Computed values

compound & symmetry & case & theory & result \\
\hline
Al5Ga3N4As4 & Cm & - & GGA-PBEsol & mean density of states in a window of roughly ±0.4 eV centred on EF 0.198 states/eV per atom \\
LiCo2IO6 & R3 & biaxially strained by -0.75% in the (10-10) plane & GGA-PBEsol & strain-induced change in total energy 0.926 meV per atom; average in-plane stress (tensile positive) -1.755 GPa \\